ωB97M-V//ωB97X-D3(BJ) gives the gas-phase reaction MoF6 + SiH(NH2)3 → MoHF5 + SiF(NH2)3 (second reactant: a molecular model of a hydride on nitride; surface modeled: silicon nitride) an Eckart tunneling correction factor for the highest transition state at 100 °C of 1, an Eckart tunneling correction factor for the highest transition state at 200 °C of 1, an Eckart tunneling correction factor for the highest transition state at 300 °C of 1 and an Eckart tunneling correction factor for the highest transition state at 400 °C of 1.